Calculated properties

optB88-vdW//r2SCAN+rVV10 run on bare W(110), reaction MoCl5 → MoCl4* + Cl* at a full inhibitor layer of 1,2-ethanedithiol (bound by ethanedithiol → C2H4* + 2 S* + H2; 2.0 per nm²), less one molecule per cell,, 1.48 nm² cell (remark: not checked against measurements; the inhibitors move aside, over an unknown barrier) finished: transition-state energy (relative to the separated reactants) = -4.63 eV, activation barrier (from the adsorbed state) = 0.36 eV, shift of the transition-state energy by the inhibitor (inhibited less uninhibited surface, each at its best site) = 1.36 eV, reaction energy (from the separated reactants to the adsorbed products) = -5.70 eV
B2GP-PLYP-D3(BJ)//ωB97X-D3(BJ) run on gas-phase dissociative electron attachment e⁻ + acnac → CH3NCCHC(O)CH3 + CH3⁻, parent molecule: the neutral radical of the 4-methylamino-3-penten-2-onato ligand (remark: not checked against measurements) finished: thermochemical threshold energy at 0 K = 1.44 eV
HSE06 run on (0001) Al₀.₂₅Ga₀.₇₅N capped with Al₂O₃, O atom (bonded to 3 Al at 1.74 to 1.97 Å; 1.1 Å from the defect's centre; 4.7 Å into the amorphous Al2O3 from the interface at the N face (000-1) of Al0.25Ga0.75N) at an O vacancy (charge +2; 3.9 Å into the amorphous Al2O3 from the interface at the N face (000-1) of Al0.25Ga0.75N) in a stack (remark: one small model of the interface; the glass has partly ordered; includes a wider rearrangement of the stack; atoms move off their sites) finished: intrinsic-atomic-orbital (IAO) charge of O (ground state) = -0.89 e
rev-vdW-DF2//r2SCAN+rVV10 run on Si(100)-(2×1), with one H on each dimer atom, etch step (*Si)2SiF2 + HF(g) + NH3(g) → (*Si)SiF3 + *SiH + NH3(g) (HF breaking the Si-Si back bond, with NH3 as the proton's relay; once the site has reacted with 1 HF), 1.18 nm² cell (remark: not checked against measurements) finished: co-adsorption energy of both molecules before reaction (negative if bound) = -0.95 eV, reaction energy (from the separated reactants to the separated products) = -1.11 eV, reaction energy (from the separated reactants to the adsorbed products, before desorption) = -1.31 eV, desorption energy of the gaseous product = 0.21 eV
scalar-relativistic Hartree-Fock run on isolated neutral Na–Rh diatomic system, lowest-energy electronic solution found, head-on encounter, energy as ECM (remark: not checked against measurements) finished: distance of closest approach (at 1000 eV) = 0.4954 Å, distance of closest approach (at 3000 eV) = 0.3268 Å
r2SCAN on r2SCAN+rVV10 geometries run on hydroxylated bixbyite Y2O3(111), with 3.1 bridging OH per nm², Si atom (in C3H9Si; bonded to 3 C, and to O of the surface) of the adsorbed product of the step O-H* + SiMe3(NMe2) → O-SiMe3* + HNMe2, coverage 0.52 per nm² (remark: the product may have lower forms) finished: Bader charge of Si (ground state) = 2.91 e, Bader charge of Si (with the core hole, counting its charge) = 2.25 e, adsorbate's gain of Bader electrons with the core hole (which overstates the charge transfer) = 0.27
LDA run on La-doped wurtzite Al₀.₈₃Sc₀.₁₇N with La on 12.5% of cation sites, fully relaxed, single Al₃₄Sc₈La₆N₄₈ SQS, single domain (remark: the same calculation in r2SCAN+rVV10 missed its lab check) finished: piezoelectric constant d33 = 18.3 pm/V, piezoelectric constant d31 = -7.6 pm/V, piezoelectric constant d15 = -7.2 pm/V, piezoelectric constant d33,f of a clamped film (along c) = 10.19 pm/V
PBEsol run on Cu (space group #225), argon replacing copper at the pure edge (1/2)⟨110⟩ dislocation, b = 1/2⟨110⟩, ξ ∥ ⟨112⟩, (111) glide plane, defect repeated periodically every 8.7 Å along the line (remark: the same calculation in r2SCAN missed its lab check) finished: binding energy to the dislocation (positive if they attract) = 0.79 eV
r2SCAN run on Y,Ge-codoped m-Hf₀.₅Zr₀.₅O₂ (P21/c), 6.25% Y and 3.12% Ge per cation site, compensating V_O on 1.56% of O sites, stress-free, Zr₁₅Hf₁₄Y₂GeO₆₃ SQS supercell, one configuration (remark: not checked against measurements) finished: energy relative to the polar Pca21 phase = -42.6 meV per formula unit
RPBE on r2SCAN+rVV10 geometries run on single Nb atom on freestanding 1H-MoS₂ monolayer with two adjacent S column vacancies (four S atoms missing) (remark: the same calculation in r2SCAN+rVV10 missed its lab check) finished: energy relative to the free atom (at the transition state for passing through) = -3.35 eV, energy relative to an adatom on the pristine sheet (at the transition state for passing through) = -1.19 eV
B2GP-PLYP-D3(BJ)//ωB97X-D3(BJ) run on process FeF(CO)₂(g) + e⁻ → Fe(CO)₂(g) + F⁺(g) + 2e⁻ (remark: not checked against measurements; the double hybrid and the other functionals disagree; a ground state's spin is unsure; spin-contaminated) finished: thermochemical threshold energy at 0 K = 21.55 eV
RPBE run on interfacial N interstitial in the coincidence cell of tetragonal MoSi₂(110) on Ta-terminated WC-type TaN(0001), area per solute 0.71 nm², supercell with 4:9 surface cells, rotation angle 0.1°, in-plane strains in TaN of 2.8% and 2.5% (remark: not checked against measurements; an idealized interface, with no sites tried inside the TaN) finished: segregation energy from an interstitial site in bulk MoSi2 (negative if bound) (most stable site) = -4.00 eV
HSE06 (partly with r2SCAN force constants) + T-matrix and Boltzmann transport run on zinc-blende BP (space group F-43m), interstitial Mg, charge +2, no free-carrier scattering, 1e20 defects/cm³ (remark: the same calculation in r2SCAN missed its lab check on dopants that give free carriers; from a small supercell, whose images affect the defect strongly) finished: lattice thermal conductivity at 300 K (free paths limited by boundaries to 20 nm) = 26.0 W/(m K), lattice thermal conductivity at 300 K (free paths limited by boundaries to 100 nm) = 60.3 W/(m K), lattice thermal conductivity at 300 K (free paths limited by boundaries to 1000 nm) = 133 W/(m K)
RPBE//rev-vdW-DF2 run on surface reaction CH₃CH₂CHC(ads) → CH₃CHCHC(ads) + H(ads) on C49-TiSi₂(021) with Si termination (lattice parameters a < c < b) (remark: not checked against measurements) finished: reaction energy (each species adsorbed separately) = 0.15 eV
r2SCAN run on beta-Si₃N₄, S-for-N substitution, +1 charge state, on the 3-fold coordinated N site (N–Si = 1.73 Å) (remark: such values missed their lab check; the frozen core may make Si's shifts 10 to 20% too large) finished: initial-state Si 2p binding-energy shift from the perfect crystal (mean over 3 atoms 2.1 Å from the defect's centre) = 0.77 eV, initial-state Si 2p binding-energy shift from the perfect crystal (one atom 3.4 Å from the defect's centre) = 0.58 eV
ωB97M(2)//PBE0-D3(BJ) run on gas-phase reaction ZrCl3(StBu) → ZrCl3 + StBu (remark: not checked against measurements) finished: bond dissociation enthalpy at 298 K = 352.8 kJ/mol
optB88-vdW//rev-vdW-DF2 run on CH₃N(CH₂)CH₂* → CH₃N(CH)CH₂* + H* on Ni(111) (remark: the same calculation in rev-vdW-DF2 missed its lab check) finished: activation barrier from the adsorbed reactant = 0.60 eV
LAK on r2SCAN geometries run on amorphous indium gallium oxide with an atomic In:Ga ratio of 1:2, O atom (neighbours Ga at 1.82 Å (which has 3 O), Ga at 1.90 Å (6 O), In at 2.16 Å (6 O); 3.12 Å from the defect) at an O vacancy (charge +1; the missing O was bonded to 2 In and 2 Ga; nearest metals Ga at 1.7 Å, In at 2.0 Å, In at 2.4 Å, Ga at 2.5 Å and Ga at 3.4 Å) (remark: not checked against measurements; a learned potential made the glass; this form is never the stable one in HSE06) finished: isotropic ¹⁷O hyperfine coupling = -28.6 MHz, principal ¹⁷O hyperfine value (smallest in size) = -19.4 MHz, principal ¹⁷O hyperfine value (middle in size) = -19.7 MHz, principal ¹⁷O hyperfine value (largest in size) = -46.9 MHz
LC-ωPBE-D3(BJ)/SMD//B3LYP-D4 run on SiF₃-OSi(OH)₃ + 2 HF reaction (aqueous, Si-O cleavage, SiO₂ cluster model), with 3 extra waters treated explicitly, 1 mol L⁻¹ preassembled etchant, via an associative path other than the lowest path identified (remark: this method missed its lab check) finished: Gibbs energy barrier at 25 °C (largest rise from the reactants or any minimum reached first) = 40.6 kJ/mol
PBEsol with a finer k-mesh on r2SCAN+rVV10 geometries run on shorted metal-ferroelectric-metal structure of Pca2_1 Hf₀.₅Zr₀.₅O₂(001) with Rh(111) as top and bottom electrodes, thickness = 8 cation planes, ordered alloy configuration, misfit strain applied to the fcc Rh electrodes, abrupt interfaces and a single domain assumed, polarization w.r.t. nonpolar cubic fluorite (remark: the same calculation in r2SCAN+rVV10 missed its lab check; the electrode is strained by up to 5.4%; includes any change in the interface's bonding) finished: change in the electron barrier on polarization switching (pointing away from the electrode minus toward it) = -0.23 eV
PBEsol run on hydroxylated α-Al₂O₃(0001) (5.1 terminal OH/nm², 5.1 bridging OH/nm²), band of the Al-O stretch of OH bonded to Al (mixed with the motion of the slab's own bonds; 7 modes per cell), cell area 1.4 nm² (remark: not checked against measurements; rough, from few k-points) finished: infrared intensity (per cell, summed over both in-plane directions) = 210 km/mol
r2SCAN with spin–orbit coupling run on NaGe₆As₆ (space group #12), structure optimized with r2SCAN, axes chosen so that a > c > b finished: product ρλ of resistivity and mean free path (constant mean free path, from the conductivity's mean over directions) = 37.2 ×10⁻¹⁶ Ω m²
PBE0-D3(BJ)//ωB97X-D3(BJ) run on gas-phase DEA reaction SiHBr₂ + e⁻ → SiHBr + Br⁻ (remark: not checked against measurements) finished: thermochemical threshold energy at 0 K = -0.42 eV
r2SCAN run on interstitial H near the a-HfO₂/a-Al₂O₃ interface, host a-Al₂O₃, depth from interface 2: 1.9 Å, bonded neighbors: 1 O at q = +1, 2 Hf at q = -1 (remark: one site in one model; a metastable level in HSE06; the H stays a proton, with its electrons on the stack's own atoms; its depth differs with its charge; the same calculation in HSE06 missed its lab check) finished: transition level above valence band of amorphous HfO2 (0/-1) = 1.62 eV